Computed values

Hf5Sc (#189); linear response in r²SCAN; electron-phonon coupling parameter λ_el-ph 0.31
AgAlCdTe3 (101) (#9); r²SCAN; surface energy per unit area 0.27 J/m^2
AgCaIn4 (#63); r²SCAN; shear modulus G 20 GPa; Young's modulus of elasticity 54 GPa
AsBi3In4 (#215); r²SCAN+rVV10; incompressibility 42 GPa
B6Ta3V2 (#65); r²SCAN; mass density 10.84 g/cm3; formation energy with respect to competing phases 16 meV/atom; cohesive energy 7.25 eV/atom; N(E_F) 0.28 per eV per atom
xenotime-type AsDyO4; HSE (remark: 4f levels left out); calculated smallest direct gap 6.14 eV; calculated energy gap including spin-orbit interaction 6.14 eV
A15 Mo3Ge (Pm-3n); r²SCAN, from the optical spectrum; free-carrier plasma energy 5.81 eV
half-Heusler NiSbZn (100), without spin polarization; r²SCAN; surface energy per unit area 1.25 J/m^2
LaAsP4 (P21/m); r²SCAN; formation energy from the elements -0.67 eV/atom
Ga16Ir7Sc6 (#225); r²SCAN, with independent particles; film extinction coefficient at 365 nm 1.75; film refractive index at 365 nm 2.52
IrMg3O6 (#148); Boltzmann equation in r²SCAN; coherence fraction κ_C/(κ_P + κ_C) at 300 K from r2SCAN BTE calculations 11.27 %; mean relative phonon linewidth at 300 K (BTE, r2SCAN) 2.48 %
CNZr4 (#12); r²SCAN; formation energy from the elements -1.02 eV/atom
Cu2HgS4Si (#121), temperature: 600, bands: hse06, carriers: holes, doping: 19; strained cells' stresses (r²SCAN); AMSET input longitudinal modulus 121 GPa
Ba3In2O6 (#139); r²SCAN; lattice thermal conductivity κ_a at 300 K from r2SCAN BTE calculations 2.61 W/(m·K); κ_lat,b (300 K, BTE, r2SCAN) 2.61 W/(m·K); r2SCAN BTE lattice thermal conductivity along c at 300 K 1.89 W/(m·K); r2SCAN BTE mean free path Λ_50 at 50% thermal conductivity accumulation at 300 K 10.2 nm; isotopically pure average lattice thermal conductivity at 300 K (r2SCAN, BTE) 2.37 W/(m·K); four-phonon scattering rate of heat-carrying phonons normalized to their total rate at 300 K (Boltzmann equation, r2SCAN functional) 19.3 %
rhombohedral BiFeO3 (R3c); HSE; calculated smallest direct gap 3.48 eV
La3LiSe4 (#65); r²SCAN+rVV10; incompressibility 60 GPa